First-principles data

the strontium iridium aluminum silicide Sr<sub>2</sub>Ir<sub>2</sub>AlSi (P4mm) (-3% isotropic strain within the (001) plane) was studied in r2SCAN, where its mean atomic volume equals 24.1 A^3/atom.
Within r2SCAN+D3(BJ), MgLaAg<sub>2</sub>Zn<sub>2</sub> intermetallic (P-3m1) is found to have a mean atomic volume of 20.4 A^3/atom.